Simulation summary

- cubic double perovskite Ba₂MgOsO₆, at 3 GPa: HSEsol net spin moment 0.20 Bohr magnetons per atom
- tetragonal Fe2 Pt1 Ru1 in P4/mmm, tetragonal, +0.5% biaxial strain in the (001) plane: PBEsol net spin moment 0.00 Bohr magnetons per atom
- monoclinic Fe3 O13 Ta4 in Cm, monoclinic: PBE+U net spin moment 0.20 Bohr magnetons per atom
- Eu2CdZn in P4/mmm, at 2 GPa: PBEsol net spin moment 3.49 Bohr magnetons per atom